First-principles data

clean Ru(0001), (dimethylamino)dimethyl(octyl)silane adsorbed, 1.57 nm² cell by transition-state theory on optB88-vdW//r²SCAN+rVV10 (remark: not checked against measurements; crowded by its periodic images) => Arrhenius E_des for intact molecular desorption at 250 °C 2.13 eV, log10(k_des/s⁻¹) for molecular desorption at 150 °C -3.8, log10(k_des/s⁻¹) for molecular desorption at 250 °C 1.0, log10(k_des/s⁻¹) for molecular desorption at 350 °C 4.3, log10(k_des/s⁻¹) for molecular desorption at 450 °C 6.6